{"formula": "Al₄N₃P", "sg": "Pm, no. 6", "case": "substitutional Si on the P site (SiP), 1-in-4 replacement", "xc": "r²SCAN", "net spin moment of the cell [μB]": 1, "largest spin moment on one atom [μB]": 0.070}
{"formula": "RbKAg2Te2", "sg": "P-3m1", "case": "Pb substituting for Ag, 1 in 8", "xc": "LDA", "remark": "doubtful: the moment doesn't fit the electron count, so bands are partly filled on this k-mesh", "net spin moment of the cell [μB]": 0.719, "largest spin moment on one atom [μB]": 0.172}
{"formula": "Ni₂VPO₇", "sg": "Cm, no. 8", "case": "substitutional Au on the Ni site (Au_Ni), 1-in-6 replacement", "xc": "r2SCAN-L", "net spin moment of the cell [μB]": 9, "largest spin moment on one atom [μB]": 1.649}
{"formula": "HfTi₃O₈", "sg": "Cm, no. 8", "case": "substitutional Sb on the Ti site (SbTi) (site 2 of 3), 1-in-9 replacement", "xc": "SCAN+rVV10", "net spin moment of the cell [μB]": 0.926, "largest spin moment on one atom [μB]": 0.140}
{"formula": "TlZnCl₃", "sg": "C2/m, no. 12", "case": "neutral Tl vacancy (VTl), periodic cell with 30 atoms", "xc": "r²SCAN", "net spin moment of the cell [μB]": 1.001, "largest spin moment on one atom [μB]": 0.291}
{"formula": "KGaH", "sg": "C2/m", "case": "Ba substituting for K, 1 in 24", "xc": "vdW-DF2", "remark": "doubtful", "net spin moment of the cell [μB]": 0.006, "largest spin moment on one atom [μB]": 0.000}
{"formula": "Mg₂Si", "sg": "Fm3̄m, no. 225", "case": "substitutional Nb on the Mg site (NbMg), Nb doping level: 2.5%", "xc": "PBEsol+SOC", "remark": "doubtful: the moment doesn't fit the electron count, so bands are partly filled on this k-mesh", "net spin moment of the cell [μB]": 1.674, "largest spin moment on one atom [μB]": 0.682, "largest orbital moment on one atom, in size [μB]": 0.037}
{"formula": "Ba2OFAt", "sg": "C2/m", "case": "K substituting for Ba (5-fold site), 1 in 12", "xc": "r2SCAN+rVV10", "net spin moment of the cell [μB]": 1, "largest spin moment on one atom [μB]": 0.492}
{"formula": "Ra₂ScCuO₄", "sg": "P4/mmm, no. 123", "case": "substitutional Mn on the Sc site (MnSc), 1-in-4 replacement", "xc": "r²SCAN", "net spin moment of the cell [μB]": 4, "largest spin moment on one atom [μB]": 3.451}
{"formula": "wurtz-kesterite Li₂ZnSnS₄", "case": "substitutional Au on the Zn site (AuZn), Au doping level: 12.5%", "xc": "PBEsol", "net spin moment of the cell [μB]": 1, "largest spin moment on one atom [μB]": 0.235}
{"formula": "Sn₅Ge₅Si₆", "sg": "P3m1, no. 156", "case": "substitutional Sb on the Ge site (SbGe) (site 5 of 5), 1-in-15 replacement", "xc": "r²SCAN", "remark": "doubtful", "net spin moment of the cell [μB]": 0.436, "largest spin moment on one atom [μB]": 0.029}
{"formula": "Ti₂Mo₂S₇Te", "sg": "P3m1, no. 156", "case": "neutral S vacancy (VS) (site 4 of 7), periodic cell with 36 atoms", "xc": "HSE06+D3(BJ)", "remark": "doubtful", "net spin moment of the cell [μB]": 2.491}
{"formula": "Y2ZnO4", "sg": "C2/m", "case": "Ga substituting for Zn, 1 in 4", "xc": "PBEsol", "net spin moment of the cell [μB]": 1, "largest spin moment on one atom [μB]": 0.072}
{"formula": "C40 CrSi2", "sg": "P6222", "case": "Ta substituting for Cr, 1 in 9", "xc": "PBEsol", "remark": "doubtful", "net spin moment of the cell [μB]": 0.163, "largest spin moment on one atom [μB]": 0.047}
{"formula": "ScBi₂AlO₆", "sg": "P2₁/c, no. 14", "case": "substitutional Pb on the Bi site (PbBi), 1-in-8 replacement", "xc": "r2SCAN+rVV10", "net spin moment of the cell [μB]": 1, "largest spin moment on one atom [μB]": 0.165}
{"formula": "In₆WO₁₂", "sg": "R3̄, no. 148", "case": "substitutional N on the O site (NO) (4-fold site), N doping level: 4.17%", "xc": "PBEsol", "net spin moment of the cell [μB]": 0.999, "largest spin moment on one atom [μB]": 0.484}